DFT results

With r2SCAN, we obtain for monoclinic La<sub>4</sub>Cu<sub>2</sub>Sn<sub>5</sub> (space group C2/m) a La 5d partial density of states at the Fermi level per eV per La atom of 0.54, a La 4f partial density of states at the Fermi level per eV per La atom of 0.061, a Cu 3d partial density of states at the Fermi level per eV per Cu atom of 0.068, a Sn 5s partial density of states at the Fermi level per eV per Sn atom of 0.029 and a Sn 5p partial density of states at the Fermi level per eV per Sn atom of 0.20. Calculations on AgMnP2O7 (space group P21/c) with r2SCAN+U yield a NN P–O separation of 1.49 angstrom, a NN Mn–O separation of 1.91 angstrom and a NN Ag–O separation of 2.39 angstrom. Calculations on hexagonal TiCo<sub>6</sub>Sn<sub>6</sub> (space group P6/mmm) with r2SCAN yield a Ti 3d PDOS per atom integrated over occupied states of 3.0, a Ti 3d-band center vs. E<sub>F</sub> (occupied states) of -1.67 eV, a Co 3d PDOS per atom integrated over occupied states of 7.9, a Co 3d-band center vs. E<sub>F</sub> (occupied states) of -2.22 eV, a Sn 5s PDOS per atom integrated over occupied states of 1.4 and a Sn 5s-band center vs. E<sub>F</sub> (occupied states) of -8.20 eV. With r2SCAN+rVV10, we obtain for monoclinic C<sub>10</sub>H<sub>8</sub>BrS<sub>8</sub> (space group C2/c) an average QTAIM charge of C of -0.24 e, an average QTAIM charge of H of 0.10 e, an average QTAIM charge of S of 0.29 e and an average QTAIM charge of Br of -0.74 e.